Calculated properties

When a pair of neutral C and Ar atoms in vacuum (lowest electronic state found, head-on collision, by centre-of-mass energy) is calculated with scalar-relativistic CCSD(T) (remark: not checked against measurements), the classical turning point at 1 eV is 1.828 Å, the classical turning point at 3 eV is 1.506 Å, the classical turning point at 10 eV is 1.208 Å, the classical turning point at 30 eV is 0.979 Å, the classical turning point at 100 eV is 0.743 Å and the classical turning point at 300 eV is 0.510 Å.
We ran transition-state theory on r2SCAN+rVV10 on the etch step (*O)2TiF2 + HF(g) + H2O(g) → (*O)TiF3 + *OH + H2O(g) (HF breaking the Ti-O back bond, with H2O as the proton's relay; once the site has reacted with 1 HF; Ti in place of the reacting Si atom; the site also has a dative bond to *OH) on α-cristobalite SiO2(101) with 4.9 single silanols per nm² (1.63 nm² cell) (remark: this method missed its lab check on barriers; the products lie above the transition state) and found that its log10 k (k in s⁻¹, reaction from the adsorbed state, 25 °C) is 1.8, its log10 k (k in s⁻¹, reaction from the adsorbed state, 250 °C) is 7.0 and its log10 k (k in s⁻¹, reaction from the adsorbed state, 600 °C) is 9.8.
When a surface S atom (bonded to Zn, and to Mo of the adsorbate; accepting 2 H bonds from S; 0.2 Å below the adsorbate-free surface's top heavy atom) beside the adsorbed product of the step S-H* + MoO2Cl2 → S-MoO2Cl* + HCl on zinc-blende ZnS(110), with one H2S for each top Zn, a third of them split into SH and H (coverage 0.82 per nm²) is calculated with r2SCAN on r2SCAN+rVV10 geometries (remark: the surface is metastable, as it has a lower form; the product may have lower forms), the Bader atomic charge q(S) in the electronic ground state is -0.79 e and the Bader charge on core-ionised S, counting the hole's positive charge is -0.50 e.
When gaseous IrHCl2 (name: dichlorohydridoiridium) is calculated with ωB97M-V//ωB97X-D3(BJ) (remark: the singlet is spin-contaminated, so the true gap is probably about twice this), the ΔE(triplet → singlet) excluding zero-point energy is 0.23 eV.
We ran r2SCAN+rVV10 on MeSH adsorbed on bare monoclinic WO3(001) (coverage 0.92 per nm², intact) and found that its deformation energy of the surface is 0.18 eV, its adsorbate distortion energy is 0.01 eV, its interaction energy of the deformed adsorbate and surface is -1.28 eV, its E_ads,nl (nonlocal dispersion part of the adsorption energy) is -0.31 eV, its change in zero-point energy upon adsorption is 0.07 eV and its highest harmonic wavenumber of the adsorbate is 3166 cm-1.
We ran RPBE on r2SCAN+rVV10 geometries on a single Hf atom on free-standing graphene with an O-doped divacancy (4 rim C atoms replaced by O) (remark: the same calculation in r2SCAN+rVV10 missed its lab check) and found that its E_TS − E_free atom for penetration through the sheet is -3.77 eV and its energy change from an adatom on the pristine sheet to the transition state for crossing the sheet is -2.88 eV.
When the reaction Mo(CO)6 → Mo(CO)5* + CO at a full inhibitor layer of acetylacetone (enol) (bound by Hacac + OH* → C5H7O2* + H2O; 3.6 per nm²) on amorphous Al2O3 surface bearing 7.2 OH groups per nm² (1.11 nm² cell, gas at 10 Pa) is calculated with transition-state theory on rev-vdW-DF2//r2SCAN+rVV10 (remark: not checked against measurements; a surface atom is drawn up, over an unknown barrier; an unconfirmed saddle; one patch of a glass that a learned potential made; the slab has a lower form; with estimated vibrations), the log₁₀ of the net reaction rate per surface site (s⁻¹) at 150 °C, side reactions ignored is -19.4, the log₁₀ of the net reaction rate per surface site (s⁻¹) at 250 °C, side reactions ignored is -15.7 and the log₁₀ of the net reaction rate per surface site (s⁻¹) at 350 °C, side reactions ignored is -13.1.
When the band of the symmetric Ge-H stretch of GeH3 bonded to Si (one mode per cell) at the reacting site after the step GeH4(g) → GeH3* + H* (at two bonded surface atoms (bare Si and bare Si)) on otherwise H-terminated Si(110) (1.3 nm² cell) is calculated with r2SCAN+rVV10 (remark: not checked against measurements; this method's intensities are noisy on Si and Ge, and weak ones by twofold or more; the product may have lower forms), the IR band intensity per simulation cell (electric field along the surface normal) is 43 km/mol.
When a pair of neutral N and Cu atoms in vacuum (lowest electronic state found, relative to the separate atoms) is calculated with scalar-relativistic r2SCAN (remark: not checked against measurements), the pair potential V(r) at r = 0.4 Å is 814.5 eV, the pair potential V(r) at r = 0.45 Å is 569.7 eV, the pair potential V(r) at r = 0.5 Å is 401.1 eV, the pair potential V(r) at r = 0.6 Å is 208.5 eV, the pair potential V(r) at r = 0.7 Å is 115.8 eV and the pair potential V(r) at r = 0.8 Å is 67.33 eV.
When gas-phase fragmentation of the SiClBrI⁻ anion to I⁻ and neutral SiClBr is calculated with ωB97M-V//ωB97X-D3(BJ) (remark: not checked against measurements), the E_diss at 0 K is 1.50 eV.
We ran HSE06+rVV10 on r2SCAN+rVV10 geometries on single Na atom on free-standing ML 1H-MoSe2 with a pair of nearest-neighbour vacant Se columns (remark: the same calculation in r2SCAN+rVV10 missed its lab check) and found that its binding energy at the most stable site, relative to the free atom (positive = bound) is 2.54 eV, its E_TS − E_free atom for penetration through the sheet is -0.95 eV, its energy relative to an adatom on the pristine sheet at its deepest site is -1.38 eV and its energy change from an adatom on the pristine sheet to the transition state for crossing the sheet is 0.21 eV.
When a pair of neutral Ar and Pb atoms in vacuum (lowest electronic state found, relative to the separate atoms) is calculated with scalar-relativistic LDA (remark: not checked against measurements; lacks spin-orbit coupling, which matters here), the pair potential V(r) at r = 2.8 Å is -0.148 eV and the pair potential V(r) at r = 3 Å is -0.184 eV.
We ran r2SCAN on Sc substituting for Al at the coincidence interface of Al3Sc(111) with N-terminated TiN(111) (one antisite atom per 0.87 nm², matched at 1:4 surface cells, rotated by 0°, TiN strained by -3.4% and -3.4%) (remark: not checked against measurements; an idealized interface, with no sites tried inside the TiN; the conductor would break within itself first) and found that its free-surface segregation energy from a substitutional site in bulk Al3Sc (negative if bound) (antisite atom on the TiN fracture surface) is -4.97 eV.
When a shorted capacitor of wurtzite GaN (0001) between Ta-ended TaN(111) electrodes (8 cation planes thick, rock-salt TaN strained to fit the film, single domain) is calculated with r2SCAN+rVV10 (remark: not checked against measurements; an interface reacted; a band edge is near the Fermi level in r2SCAN+rVV10, so carriers may spill into the film), the mid-film out-of-plane polarization as a fraction of the bulk value is 99 %.
When a (310)-oriented surface of molybdenum disilicide (MoSi2) (C11b structure, unreconstructed, vicinal to (110)) is calculated with RPBE on rescaled PBEsol geometries (remark: not checked against measurements), the surface energy γ is 2.28 J/m².
When a Hf atom (bonded to 5 O at 1.97 to 2.17 Å; 2.3 Å from the defect's centre; 1.2 Å into the monoclinic HfO2 from the interface) at an O vacancy (charge +2; 0.5 Å into the monoclinic HfO2 from the interface) in a stack of amorphous SiO2 with a monoclinic HfO2(001) overlayer is calculated with HSE06 ΔSCF (remark: atoms' shifts narrowly missed their lab check; one small model of the interface; atoms move off their sites; the frozen core made Hf's shifts 21% too large in test molecules), the Hf 4f core-level shift (CLS) referenced to the same atom in the defect-free cell is 0.79 eV.